Calculated properties

Crystal	Symmetry	Method	Result	expt.
monoclinic wolframite scandium niobate	-	Boltzmann equation in r²SCAN	share of the lattice thermal conductivity that is tunnelling between modes at 300 K by the Boltzmann equation in r2SCAN 6.04 %; ratio of the best direction's lattice thermal conductivity to the worst's at 300 K by the Boltzmann equation in r2SCAN 1.83; lattice thermal conductivity in r2SCAN at 300 K in the worst direction 5.71 W/(m K); mean width of the phonons, as a share of their frequency, at 300 K by the Boltzmann equation in r2SCAN 1.87 %; mean lattice thermal conductivity at 300 K by the Boltzmann equation in r2SCAN 8.33 W/(m K)	-
Mg2TaN3	Cmc21	r²SCAN+rVV10	bulk modulus 131 GPa	-
ZnPt3O6	Cmmm	r²SCAN+rVV10	lattice thermal conductivity in its best direction at 300 K by the Boltzmann equation in r2SCAN 31.38 W/(m K); rise in the lattice thermal conductivity in r2SCAN with dispersion forces at 300 K with one isotope of each element 1.69 %	-
NaSb	P21/c	r²SCAN	lattice thermal conductivity along a at 300 K by the Boltzmann equation in r2SCAN 0.54 W/(m K); lattice thermal conductivity along b at 300 K by the Boltzmann equation in r2SCAN 1.04 W/(m K); lattice thermal conductivity along c at 300 K by the Boltzmann equation in r2SCAN 0.54 W/(m K); free path beyond which half of the heat is carried at 300 K by the Boltzmann equation in r2SCAN 15.0 nm; mean lattice thermal conductivity with one isotope of each element at 300 K by the Boltzmann equation in r2SCAN 0.72 W/(m K); share of the heat-carrying phonons' scattering that is by four-phonon collisions at 300 K by the Boltzmann equation in r2SCAN 8.6 %	-
LaMg4Zn2	P4_2/mnm	r²SCAN	density 3.87 g/cm³; energy above competing phases 18 meV/atom; cohesive energy 2.15 eV/atom; states at Fermi level 0.46 per eV per atom	-
α-Ga2O3	R-3c	HSE	calculated least direct gap 4.87 eV	smallest direct gap = 5.3 eV (α (corundum))
LaOBr	P4/nmm	r²SCAN	lattice thermal conductivity along a at 300 K by the Boltzmann equation in r2SCAN 6.62 W/(m K); lattice thermal conductivity along b at 300 K by the Boltzmann equation in r2SCAN 6.62 W/(m K); lattice thermal conductivity along c at 300 K by the Boltzmann equation in r2SCAN 1.81 W/(m K); free path beyond which half of the heat is carried at 300 K by the Boltzmann equation in r2SCAN 20.1 nm; mean lattice thermal conductivity with one isotope of each element at 300 K by the Boltzmann equation in r2SCAN 5.04 W/(m K); share of the heat-carrying phonons' scattering that is by four-phonon collisions in r2SCAN at 300 K 9.6 %	-
AsS2	P21	an optimally tuned hybrid with spin-orbit coupling	calculated band gap 2.28 eV	-
Tm3GaN	Pm-3m	r²SCAN	energy of formation -1.19 eV per atom	-
CuGeF6	P-1	r²SCAN	volume 11.7 Å³ per atom	-
Sr3Ga2O6	I4/mmm	ensemble Monte Carlo (on r²SCAN's valleys corrected by HSE06)	electron mobility along the field by Monte Carlo 100 cm²/(V s); mean energy of electrons at 300 kV/cm 0.079 eV; mean velocity of electrons over their first 50 nm at 300 kV/cm 1.31 10⁷ cm/s; drift velocity of electrons at 300 kV/cm 1.35 10⁷ cm/s	-
ditantalum boride(312)	I4/mcm	r²SCAN	work function 4.09 eV	-
Th(TeO3)2	P21/c	HSE	calculated band gap 5.03 eV	-
Zr3CBi	Cmcm	r²SCAN	calculated band gap 0.00 eV	-
Sr4In3	C2/c	r²SCAN	net moment 0.00 μB per atom	-
Bi4CdTe7	P-3m1	r²SCAN+rVV10	free path beyond which half of the heat is carried at 300 K by the Boltzmann equation in r2SCAN 20.3 nm; mean lattice thermal conductivity with one isotope of each element at 300 K by the Boltzmann equation in r2SCAN 1.11 W/(m K); share of the heat-carrying phonons' scattering that is by four-phonon collisions at 300 K by the Boltzmann equation in r2SCAN 8.2 %; lattice thermal conductivity in its best direction at 300 K by the Boltzmann equation in r2SCAN 1.44 W/(m K)	-